According to PBE+D3(BJ), Re2S3Se [Pm] has a N(E) within ~0.4 eV of E_F of 0.301 states/eV per atom. At the AM05 level, N substituting for O (next to 2 Hf) in Ba2HfZrO6 [P4/mmm] (1 in 18) (remark: doubtful: it includes the strain energy of another functional's geometry) shows a substitution energy E_sub of 5.26 eV. At the r2SCAN meta-GGA level, Cd3SeS2 [Imm2] shows a lattice parameter a of 4.216 Å, a b lattice parameter of 12.65 Å, a lattice constant c of 5.958 Å, a density ρ of 5.019 g cm⁻³, a mean distance to the closest neighbouring atom of 2.562 Å and a separation of the closest pair of atoms of 2.546 Å. At the DFT-LDA level, CaCu5-type LaNi5 [P6/mmm] (remark: doubtful: it includes the strain energy of another functional's geometry) shows an enthalpy of formation of -0.26 eV per atom. When it is measured, the formation enthalpy is -161.4 kJ/mol, or -0.2788 eV/atom (298 K, Al solution calorimetry). According to Stillinger-Weber (force field), CdHg5S6 [Pm] has a cell volume per atom of 25.1 Å³/atom. At the SCAN level, C at the N position (C_N) (site 2 of 3) in B6N5P [R3] (1 out of 20) shows a calculated widest band gap in the vicinity of the Fermi level of 3.667 eV and a calculated energy gap between occupied and unoccupied states of 0.000 eV. At the DFT (PBEsol) level, Ga at the Sn position (Ga_Sn) in Zr2CSn MAX phase (x_Ga = 12.5%) shows a N(E) within ~0.4 eV of E_F of 0.368 states/eV per atom. According to PET-OMat-S (machine-learned potential), the (010) facet of IrNiSi2 [Pmc21] (17.9 Å thick) has a surface energy σ of 2.55 J/m^2.